DFT results

When an O atom (bonded to 3 In at 2.08 to 2.19 Å) in am-In<sub>2</sub>O<sub>3</sub> (no defects, quench #3) is calculated with HSE06 on r2SCAN geometries (remark: such values missed their lab check; a learned potential made the glass), the quadrupole coupling C_Q of ¹⁷O is 4.48 MHz.

When an O atom (bonded to 2 In and 1 Ga; 3.25 Å from the defect) at interstitial H (charge +1; as a hydroxyl; nearest metals Zn at 2.4 Å, In at 2.5 Å, Ga at 2.6 Å, Ga at 2.9 Å and In at 2.9 Å) in a-In–Ga–Zn–O with cation ratio In:Ga:Zn = 3:1:2 is calculated with DFT (r2SCAN) (remark: such values missed their lab check; a learned potential made the glass; includes a lasting rearrangement of the glass), the quadrupole coupling C_Q of ¹⁷O is 4.86 MHz and the field-gradient asymmetry η is 0.45.